Simulation summary

Task: estimate the r2SCAN, from the optical spectrum result for MgPtSn (R-3m).
Answer: free-carrier plasma frequency ω_p 5.87 eV

Q: What does r2SCAN, from the Fermi surface give for Ir₂CaB₂ (Fddd)?
A: The average plasma frequency is 2.44 eV.